Computed values

Task: estimate the r2SCAN+rVV10 result for a freestanding (001)-oriented film of TiO₂ in the α-PbO₂ structure (Pbcn, 3 cation layers thick) (indexed on a 4.5 × 5.5 × 4.9 Å cell, bare) (remark: not checked against measurements).
Answer: surface stress along the cell's 4.54 Å edge (positive if tensile) 0.93 N/m, surface stress perpendicular to the cell's 4.54 Å edge (positive if tensile) 0.95 N/m and magnitude of the shear surface stress along the cell's 4.54 Å edge 0.01 N/m